Task: estimate the HSE06 result for the point defect P_{O} (site 1 of 2) in Na5PuO6 [C2/m, monoclinic] (1 in 18).
Answer: calculated HOMO-LUMO gap 1.712 eV, M_tot per cell 4 μ_B and largest single-site spin moment (m_max) 1.510 μ_B